First-principles data

- Ti4TaWAl6 (C2/m): PET-OMat-S (machine-learned potential) lowest optical phonon at the zone centre (negative if imaginary) 69.00 cm⁻¹
- ilmenite CdSnO₃, biaxially strained by +2.4% in the (101̄0) plane, cell otherwise fixed: RS-DDH calculated smallest direct gap 3.051 eV [experiment: unstrained CdSnO3 (ilmenite, R-3): band gap 3.07 eV]
- orthorhombic GaBAsSb (Pmm2): GGA-PBEsol volume 20 Å³ per atom
- lithium niobite (LiNbO₂): r2SCAN+D3(BJ)-ATM lowest optical phonon at the zone centre (negative if imaginary) 74.10 cm⁻¹, mean electronic relative permittivity 8.264, long-wavelength refractive index (mean over directions) 2.875
- rhombohedral CaCdPH (R3̄m): SevenNet-l3i5 (machine-learned potential) volume 19 Å³ per atom
- monoclinic LaAuSe₂ (C2/m), (001)-plane biaxial strain: -3%: r2SCAN+D3(BJ) lowest optical phonon at the zone centre (negative if imaginary) 33.29 cm⁻¹
- tetragonal CuNi₄AlP (P4/mmm): r2SCAN+rVV10 volume 11 Å³ per atom
- tetragonal Hf₂NbSn (P4/mmm): HSE lowest optical phonon at the zone centre (negative if imaginary) 100.7 cm⁻¹
- cubic HgTe (F4̄3m), +3% uniaxial deformation along [111]: GGA-PBEsol (remark: doubtful: two programs disagree under PBEsol) mean lattice thermal conductivity at 300 K 2.092 W/(m K), mean lattice thermal conductivity at 300 K with a single isotope of each element 2.101 W/(m K) [experiment: unstrained HgTe (sphalerite, F-43m): thermal conductivity 2 W/(m K) (300 K)]
- ScNi5Al4 (P4/mmm): vdW-DF3-opt2 density of states within about 0.2 eV of the Fermi level 0.504 states/eV per atom
- hexagonal RbAuS (P6̄m2), in the RbAgS lattice: GGA-PBEsol density of states within about 0.2 eV of the Fermi level 0.066 states/eV per atom
- cubic Fr₂LuInI₆ (Fm3̄m): PET-MAD-S 1.6 (machine-learned potential) volume 50 Å³ per atom
- rhombohedral MgS (R3m): r²SCAN lowest optical phonon at the zone centre (negative if imaginary) 66.51 cm⁻¹, mean electronic relative permittivity 3.759, long-wavelength refractive index (mean over directions) 1.939, birefringence (extraordinary less ordinary index) 0.011 [experiment: MgS (B1, Fm-3m): refractive index 2.271 (at 589 nm); MgS (rock-salt, Fm-3m): electronic permittivity 5.11]
- tetragonal YPt₂Pd (P4/mmm): N12 lowest optical phonon at the zone centre (negative if imaginary) 112.1 cm⁻¹
- monoclinic Ba₄PI₅ (C2/m): GGA-PBEsol shear modulus (Hill average) 7.02 GPa, Young's modulus (Hill average) 17.91 GPa, Poisson's ratio (Hill average) 0.276, longitudinal speed of sound in a polycrystal 2.274 km/s, transverse speed of sound in a polycrystal 1.265 km/s, elastic Debye temperature 117.1 K
- rhombohedral Na₂SnGeCl₆ (R3), uniaxially strained by -1.5% along [11̄00], zero transverse strain: GGA-PBEsol energy relative to the unstrained cell 0.330 meV/atom, uniaxial stress, positive in tension -0.258 GPa
- tetragonal Cu₄BP (P4/mmm), in the Ni₄BP lattice: SCAN density of states within about 0.2 eV of the Fermi level 0.356 states/eV per atom
- PdAuCuIn (Pmmm): GGA-PBEsol formation energy -0.3 eV per atom
- Li2MgZnAs2 (P-4m2): LDA (remark: doubtful) mean electron effective mass 0.15 electron masses
- CdScGaSe2Te2 (C2): mBJ calculated smallest direct gap 2.053 eV
- 3R-NbSe₂ (R3m), -1% uniaxial deformation along [112̄0]: r2SCAN+D3(BJ) density of states within about 0.2 eV of the Fermi level 0.903 states/eV per atom, mean Fermi velocity 2.381 10⁵ m/s, energy relative to the unstrained cell 0.919 meV/atom, uniaxial stress, positive in tension -1.399 GPa
- hexagonal FeGa₂Si (P6₃/mmc), in the FeAl₂Si lattice: GGA-PBEsol (remark: without LO-TO splitting) highest zone-center phonon frequency 379 cm⁻¹
- rhombohedral NaLiAl₂O₄ (R3̄m), m/n superlattice, m = 1, n = 1: GGA-PBEsol elastic constant C33 263.8 GPa, elastic constant C44 69.24 GPa, Poisson's ratio (Hill average) 0.212, longitudinal speed of sound in a polycrystal 8.986 km/s, transverse speed of sound in a polycrystal 5.431 km/s, elastic Debye temperature 867.1 K
- monoclinic LuAlBr₆ (C2): r2SCAN+D3(BJ)-ATM+SOC formation energy -1.8 eV per atom